r²SCAN+rVV10 gives the reaction PH3(g) → PH2* + H* (dissociative adsorption) at the two atoms of one dimer (bare Si and bare Si) on clean strained-Si (001) surface (2×1, +1.5% in-plane strain) (2.44 nm² cell) (remark: not checked against measurements) an adsorption energy before reaction (negative if bound) of -1.30 eV and a reaction energy (from the separated reactants to the product) of -2.42 eV.

r²SCAN-D4/SMD//B3LYP-D4 gives H<sub>2</sub>SO<sub>4</sub>-facilitated water attack on cluster-modeled SiO<sub>2</sub> (Si(OH)<sub>3</sub>-OSi(OH)<sub>3</sub>) with Si-O bond rupture in an aqueous medium (3 further explicit waters, etchant at 1 mol/L, its parts already together, associative path) (remark: this method missed its lab check) a Gibbs energy barrier at 25 °C (largest rise from the reactants or any minimum reached first) of 71.6 kJ/mol and a log10 of the Eyring rate per bond in s⁻¹ (25 °C, 1 mol/L of preassociated etchant) of 0.3.

DFT-r2SCAN gives an O atom (bonded to 2 Ga and 1 Zn; 3.12 Å from the defect) at an O vacancy (charge 0; the missing O was bonded to 2 In, 1 Ga and 1 Zn; nearest metals Zn at 1.8 Å, In at 1.9 Å, In at 2.7 Å, Ga at 3.3 Å and Ga at 3.5 Å) in a-InGaZnO<sub>4</sub> cooled at a rate of 270 × 10¹² K/s (remark: not checked against measurements; a learned potential made the glass; includes a lasting rearrangement of the glass; with the core hole its sign may differ) an initial-state O 1s binding-energy shift (relative to its element's mean in the defect-free film) of -0.09 eV and an initial-state O 1s binding-energy shift (relative to the same atom without the defect) of -0.35 eV.

transition-state theory on r²SCAN-D4//PBE0-D3(BJ) gives the gas-phase reaction Mg(OMe)2 + NH3 → Mg(NH2)(OMe) + MeOH (remark: not checked against measurements; the saddle lies below the separated products; the reactants first form a complex; the barrier from the reactants' complex may be much higher) a log10 of the rate per molecule in s⁻¹ under 100 Pa of the co-reactant (200 °C) of 1.2, a log10 of the rate per molecule in s⁻¹ under 100 Pa of the co-reactant (300 °C) of 2.4 and a log10 of the rate per molecule in s⁻¹ under 100 Pa of the co-reactant (400 °C) of 3.2.

ωB97M-V//ωB97X-D3(BJ) gives the gas-phase dissociation InMe2(OMe) → InMe(OMe) + CH3 (remark: not checked against measurements) a bond dissociation energy at 0 K of 2.67 eV.

RPBE//r²SCAN+rVV10 predicts that the reaction 1/2 N2(g) → N(surface) on initially bare Al(111), after adsorbing 14.5 N per nm² (0.83 nm² cell) (remark: r2SCAN+rVV10 missed its lab check; a rebuilt layer, which a real surface needn't reach) has a mean reaction energy (from zero up to this coverage) of -1.44 eV and a mean reaction energy (from 10.9 per nm² up to this coverage) of -1.88 eV.

scalar-relativistic ωB97M-V gives an isolated pair of neutral P and Cs atoms (lowest electronic state found, relative to the separate atoms) (remark: not checked against measurements) an interaction energy (0.25 Å apart) of 8605.2 eV, an interaction energy (0.3 Å apart) of 5736.2 eV, an interaction energy (0.35 Å apart) of 3902.1 eV, an interaction energy (0.4 Å apart) of 2734.4 eV, an interaction energy (0.45 Å apart) of 1986.4 eV and an interaction energy (0.5 Å apart) of 1491.4 eV.

HSE06 on r²SCAN geometries predicts that an O atom (bonded to 2 Ga and 1 Zn; 3.73 Å from the defect) at an O vacancy (charge +2; the missing O was bonded to 1 Ga and 2 Zn; nearest metals Ga at 1.8 Å, Zn at 2.6 Å, Zn at 3.0 Å, Zn at 3.3 Å and Zn at 3.5 Å) in a-In–Ga–Zn–O with cation ratio In:Ga:Zn = 1:3:6 (remark: such values missed their lab check; a learned potential made the glass; includes a lasting rearrangement of the glass) has a quadrupole coupling C_Q of ¹⁷O of 6.13 MHz.

DFT-r2SCAN predicts that an O atom (bonded to 3 Ga at 1.79 to 2.22 Å) in amorphous form of Ga<sub>2</sub>O<sub>3</sub> (defect-free, quenched sample 2) (remark: such values missed their lab check; a learned potential made the glass) has a quadrupole coupling C_Q of ¹⁷O of 5.74 MHz and a field-gradient asymmetry η of 0.17.

PBEsol on r²SCAN geometries gives slip by 1/3[1-100] on the (0001) plane in hexagonal InN (P6<sub>3</sub>mc) (in the glide set, under 2% compressive biaxial strain in the plane) (remark: not checked against measurements) a unstable stacking fault energy (relaxed only along the normal) of 1493 mJ/m² and a fault energy after the whole slip (relaxed only along the normal) of 54.5 mJ/m².

DFT-r2SCAN gives an O atom (of a hydroxyl; neighbours Ga at 1.92 Å (which has 5 O), Zn at 2.03 Å (5 O), In at 2.35 Å (4 O); H at 0.975 Å; 0.98 Å from the defect) at interstitial H (charge -1; as a hydroxyl; nearest metals Ga at 2.4 Å, Zn at 2.6 Å, Ga at 2.6 Å, Ga at 2.6 Å and In at 2.9 Å) in amorphous In-Ga-Zn oxide (In:Ga:Zn = 2:1:1) (remark: not checked against measurements; a learned potential made the glass; the structure isn't a minimum in HSE06; metals trap two of the electrons, and in HSE06 such forms are almost never as stable as charge +1; includes a lasting rearrangement of the glass; without the cell's charged background, about 0.2 eV higher per unit of positive charge; with the core hole its sign may differ) an initial-state O 1s binding-energy shift (relative to its element's mean in the defect-free film) of 1.72 eV and an initial-state O 1s binding-energy shift (relative to the same atom without the defect) of 1.33 eV.

HSE06 on r²SCAN geometries predicts that a Zn atom (neighbours O at 1.86, 1.92 and 1.96 Å; H at 1.77 Å; nearest metal Zn at 3.06 Å; 1.77 Å from the defect) at interstitial H (charge 0; as H on metal; nearest metals Zn at 1.8 Å, Zn at 1.9 Å, Zn at 3.0 Å, Ga at 3.2 Å and Zn at 3.3 Å) in amorphous GaZnO_x (Ga/Zn = 1/1) (remark: a learned potential made the glass; the structure isn't a minimum in HSE06; this form is never the stable one in HSE06) has a net s spin on the atom (in its PAW sphere) of -0.008 electrons, a net p spin on the atom (in its PAW sphere) of 0.024 electrons and a net d spin on the atom (in its PAW sphere) of 0.056 electrons.

DFT-PBEsol gives wurtzite AlN with Ca on 16.7% of the cation sites and Hf on 16.7% of the cation sites ((0001) film at -2% biaxial strain, one quasi-random Al32Ca8Hf8N48 cell) (remark: not checked against measurements) a lattice constant a of 3.237 Å and a lattice constant c of 5.243 Å.

scalar-relativistic r²SCAN predicts that an isolated pair of neutral S and In atoms (lowest electronic state found, classical scattering by the repulsive part of the potential, S striking In at rest, by laboratory energy) (remark: not checked against measurements) has a nuclear stopping cross section (at 128 eV) of 174 eV Å², a nuclear stopping cross section (at 384 eV) of 318 eV Å² and a nuclear stopping cross section (at 1279 eV) of 564 eV Å².

DFT-PBEsol predicts that P substituting for Mo at the (103)[010] symmetric tilt grain boundary in C11b MoSi2 (one solute atom per 0.99 nm²) (remark: not checked against measurements) has a Rice-Wang change in the work of separation per solute atom (negative if embrittling) (solute at its most stable site on either fracture surface) of -3.06 eV.

transition-state theory on optB88-vdW//r²SCAN+rVV10 gives MoCl5 adsorbed on a full inhibitor layer of N,N-dimethylaniline (bound by PhNMe2 → C8H10N* + ½ H2; 2.0 per nm²) on bare W(110) surface (1.48 nm² cell) (remark: not checked against measurements; the adsorbed precursor is ionized, so this holds only at about one per cell; with estimated vibrations) a Arrhenius activation energy of molecular desorption (400 °C) of 2.36 eV, a log10 of the rate constant of molecular desorption in s⁻¹ (250 °C) of -5.9, a log10 of the rate constant of molecular desorption in s⁻¹ (400 °C) of -0.8 and a log10 of the rate constant of molecular desorption in s⁻¹ (550 °C) of 2.4.